interstitial H near the interfaces of HfO2 on an interfacial SiO2 layer on Si(110), 5.2 Å into the amorphous HfO2 from interface 3, the second interface of SiO2 with HfO2, bonded to 1 O at charge +1, bonded to 2 Hf at charge -1; HISS (remark: one site in one model; its depth differs with its charge; the same calculation in HSE06 missed its lab check); +1/-1 CTL with respect to the VBM of Si: 0.79 eV
interstitial H near the SiO2/Si(110) interface, 0.0 Å into the Si from interface 2, bonded to 1 O at charge +1, bonded to 1 Si at charge -1; r2SCAN (remark: one site in one model; its depth differs with its charge; the same calculation in HSE06 missed its lab check); +1/-1 CTL with respect to the VBM of Si: 0.52 eV
interstitial H near the interface of Si3N4 on Si(001), 1.5 Å into the amorphous Si3N4 from interface 1, bonded to 1 N at charge +1, bonded to 1 Si at charge -1; HSE06 (remark: one site in one model; this method missed its lab check); +1/-1 CTL with respect to the VBM of Si: 0.92 eV; depth of the (+1/-1) transition level below the Si conduction band edge: 0.20 eV; (+1/-1) charge transition level above the a-Si3N4 VBM: 2.40 eV; separation between the amorphous Si3N4 conduction-band edge and the +1/-1 trap level, E_C − E_t: 2.05 eV